{"compound": "La2Pt2GaGe5", "space_group": "Amm2", "method": "DFT-LDA", "remark": "doubtful: it includes the strain energy of another functional's geometry", "enthalpy of mixing ΔH_mix from the I4mm end members LaPtGa3 and LaPtGe3 [meV atom⁻¹]": -10.42}